Formula, Case, Method, Remark, NQCC C_Q for ¹⁷O [MHz]
amorphous In2O3 (a-In2O3), "O atom (bonded to 3 In; 3.86 Å from the defect) at interstitial H (charge -1; as a hydroxyl; nearest metals In at 2.5 Å, In at 2.7 Å, In at 2.8 Å, In at 2.9 Å and In at 2.9 Å)", HSE06 on r2SCAN geometries, "such values missed their lab check; a learned potential made the glass; it may ionize in a larger cell; metals trap two of the electrons, and in HSE06 such forms are almost never as stable as charge +1; includes a lasting rearrangement of the glass", 4.55
"indium zinc oxide (amorphous, 1 In per 5 Zn)", "O atom (bonded to 1 In and 3 Zn at 1.98 to 2.44 Å), defect-free, quenched sample 6", LAK on r2SCAN geometries, "such values missed their lab check; a learned potential made the glass; the sign means little, as η is near 1", -2.32
"indium gallium oxide (amorphous, 2 In per 1 Ga)", "O atom (bonded to 2 In and 2 Ga at 1.88 to 2.41 Å), defect-free, quenched sample 5", r2SCAN with semicore states, such values missed their lab check; a learned potential made the glass, 2.28
amorphous In-Ga-Zn oxide (In:Ga:Zn = 4:1:1), "O atom (bonded to 3 In and 1 Zn; 2.02 Å from the defect) at an O vacancy holding two H (charge +2; as one H on metal and a hydroxyl; the missing O was bonded to 3 In; nearest metals In at 2.1 Å, In at 2.1 Å, In at 2.2 Å, In at 3.0 Å and In at 3.5 Å)", HSE06 on r2SCAN geometries, "such values missed their lab check; a learned potential made the glass; the structure isn't a minimum in HSE06; the sign means little, as η is near 1", -2.08
"indium gallium oxide (amorphous, 1 In per 5 Ga)", "O atom (bonded to 3 Ga; 3.85 Å from the defect) at interstitial H (charge -1; as a hydroxyl; nearest metals Ga at 2.3 Å, Ga at 2.7 Å, Ga at 2.7 Å, Ga at 2.7 Å and In at 2.8 Å)", HSE06 on r2SCAN geometries, "such values missed their lab check; a learned potential made the glass; metals trap two of the electrons, and in HSE06 such forms are almost never as stable as charge +1; includes a lasting rearrangement of the glass", 4.60
amorphous InGaZnO4, "O atom (bonded to 1 Ga and 3 Zn; 3.75 Å from the defect) at an O vacancy with one H 2.7 Å away (charge -1; as H on metal; the missing O was bonded to 1 In and 3 Zn; the metals nearest to the vacant site are In at 1.4 Å, Zn at 2.2 Å, Zn at 2.4 Å, Zn at 3.0 Å and In at 3.2 Å)", HSE06 on r2SCAN geometries, "such values missed their lab check; a learned potential made the glass; metals trap two of the electrons, and in HSE06 such forms are almost never as stable as charge +1; includes a lasting rearrangement of the glass; the sign means little, as η is near 1", 3.60
amorphous Ga2O3 (a-Ga2O3), "O atom (bonded to 3 Ga; 3.10 Å from the defect) at interstitial H (charge -1; as a hydroxyl; nearest metals Ga at 2.5 Å, Ga at 2.5 Å, Ga at 2.8 Å, Ga at 2.9 Å and Ga at 3.1 Å)", LAK on r2SCAN geometries, such values missed their lab check; a learned potential made the glass; metals trap two of the electrons, 5.59
amorphous In-Ga oxide (In:Ga = 1:2), "O atom (bonded to 1 In and 2 Ga; 2.64 Å from the defect) at an O vacancy holding two H (charge +2; as one H on metal and a hydroxyl; the missing O was bonded to 2 In and 1 Ga; nearest metals Ga at 1.9 Å, In at 2.7 Å, Ga at 3.0 Å, Ga at 3.2 Å and In at 3.4 Å)", HSE06 on r2SCAN geometries, such values missed their lab check; a learned potential made the glass, 5.85